Computed values

[r2SCAN+rVV10] amorphous As2Se3, reaction As-Se + HCl → As-Cl + H-Se of one molecule with one As-Se bond, at one 2.41 Å bond picked as typical, with the attacked As bonded to 3 Se, and the leaving Se to 2 As at an angle of 93° to the bond, in the product (remark: a learned potential made the glass): distance from the attacked As to the leaving Se = 3.97 Å, distance from the attacked As to the molecule's Cl = 2.29 Å, distance from the molecule's Cl to the transferred H = 4.49 Å, distance from the leaving Se to the transferred H = 1.48 Å